Pt3PdGe4 in Pm; GGA-PBEsol; elastic Debye temperature θ_D 292.1 K
Ge5Si3C6 in Cm, +1% biaxial strain in the (001) plane; r²SCAN; mean density of states in a window of roughly ±0.4 eV centred on E_F 0.081 states/eV per atom; strain energy 2.227 meV/atom; direction-averaged in-plane stress σ_ip (positive for tension) 2.946 GPa
BeMg3S4 in I-42m; GGA-PBEsol; bulk modulus B 66 GPa
SrMgSn2Se4 in Cmmm; GGA-PBEsol; calculated band gap 0.00 eV
TiCo4Pt in F-43m, -1.5% biaxial strain in the (111) plane; r2SCAN+rVV10 (remark: doubtful); mean density of states in a window of roughly ±0.2 eV centred on E_F 1.091 states/eV per atom; spin polarization near the Fermi level -57.80 %; highest spin magnetic moment among all atomic sites 1.863 Bohr magnetons; orbital magnetic moment of the most magnetic element 0.044 Bohr magnetons; strain energy 6.122 meV/atom; direction-averaged in-plane stress σ_ip (positive for tension) -5.564 GPa
Cd3HgS2Se2 in R-3m; GGA-PBEsol; volume per atom 21.2 Å3/atom
Bi2Ge2Se7 in C2/m; LAK; calculated minimum direct band gap 0.507 eV
Al4PAsBiSb in Pm; HSE06; calculated minimum direct band gap 0.922 eV; reciprocal of the direction-averaged inverse hole effective mass 0.185 m_e
Li2TeBr6 in R-3; MACE-MPA-0+D3(BJ) (machine-learned potential); C44 6.16 GPa; ν_H 0.261
CrV3C2N2 in P-6m2; LDA; net magnetization 0.00 Bohr magnetons per atom
CsCdIrCl6 in P312; r²SCAN; C33 22.86 GPa; C44 6.66 GPa; ν_H 0.331; polycrystalline longitudinal sound velocity 2.789 km/s; S-wave velocity of the polycrystalline material 1.403 km/s; elastic Debye temperature θ_D 147.6 K
CdAl2O4 in Imma; DSH; calculated band gap 5.39 eV
CsO2Cl in Cmcm, (100) biaxial strain, ε = -1.5%; r²SCAN; CBM effective mass 0.78 m_e
SrZrTeO6 in P312; PET-OMat-S (machine-learned potential); volume per atom 15.3 Å3/atom
CrRhPd6 in P4/mmm; MACE-MPA-0 (machine-learned potential); formation enthalpy 0.01 eV per atom
Sc2AlCo3 in R-3m, lattice fixed to that of Sc2FeCo3; HSE06; mean density of states in a window of roughly ±0.2 eV centred on E_F 0.687 states/eV per atom
Nb2MoRu in P4/mmm; SCAN+rVV10 (remark: doubtful); average Fermi velocity 4.309 10⁵ m/s
Ba2TiSnO6 in Fm-3m; AM05; volume per atom 13.5 Å3/atom
YHf2NbO8 in I-4m2; r²SCAN (remark: doubtful: the result may have an error that comes from the set-up or the analysis); CBM effective mass 0.98 m_e
ScSb in P6_3/mmc; HSE06; calculated band gap 0.00 eV
rhombohedral Ba2BiTaO6, under 2 GPa pressure; evGW0@PBEsol; photon energy at which the absorption coefficient reaches 10 μm⁻¹ 4.247 eV; reflectivity R(λ = 589 nm) 14.77 %; refractive index at 589 nm 2.249; Im(ñ) at 589 nm 0.000; refractive index at 193 nm 2.764; Im(ñ) at 193 nm 1.332
Ti2ZrCo3 in P4/mmm; LDA; formation enthalpy -0.44 eV per atom
Pd2Co3Pt2Ni in I-4m2, +0.75% biaxial strain in the (100) plane; EAM (force field); strain energy 0.857 meV/atom; direction-averaged in-plane stress σ_ip (positive for tension) 1.406 GPa
CdHg3S4 in P-43m; GGA-PBEsol; formation enthalpy -0.28 eV per atom